Cu3VO4 (copper(I) vanadate) (space group I-42m), (2 1 3) facet
functional: r2SCAN+rVV10
remark: perhaps lowered by a distortion
surface energy per unit area: 0.72 J/m^2

(0001)-oriented SnAuLa surface (space group P63mc)
functional: r2SCAN+rVV10
surface energy per unit area: 1.34 J/m^2

(3 1 0)-oriented Be12W surface (space group I4/mmm)
functional: DFT-r2SCAN
surface energy per unit area: 2.54 J/m^2

ScOF (scandium oxyfluoride) (space group Fddd), (0 1 1) facet
functional: DFT-r2SCAN
surface energy per unit area: 0.85 J/m^2

(0 0 1)-oriented MgAg3CsTe3 surface (space group Pmm2)
functional: r2SCAN+rVV10
remark: may be polar
surface energy per unit area: 0.48 J/m^2

(1 0 0)-oriented BeCsBN2 surface (space group Pmc21)
functional: r2SCAN+rVV10
surface energy per unit area: 0.32 J/m^2

TlF (space group Pbcm), (201) surface
functional: r2SCAN+rVV10
surface energy per unit area: 0.27 J/m^2

(01-12)-oriented Rh7Sr3Li2 surface (space group R-3m)
functional: DFT-r2SCAN
surface energy per unit area: 1.22 J/m^2

CdI2 (cadmium iodide) (space group P21/c), (1 0 1) facet
functional: r2SCAN+rVV10
remark: perhaps lowered by a distortion
surface energy per unit area: 0.18 J/m^2

CsMgCl3 (cesium magnesium chloride) (space group P63/mmc), (11-20) facet
functional: r2SCAN+rVV10
surface energy per unit area: 0.28 J/m^2

(1 1 -1)-oriented IrCoCl6 surface (space group C2/c), spin polarisation off
functional: r2SCAN+rVV10
surface energy per unit area: 0.39 J/m^2

Th2TlC2Te2 (space group C2/m), (001) surface
functional: r2SCAN+rVV10
surface energy per unit area: 0.34 J/m^2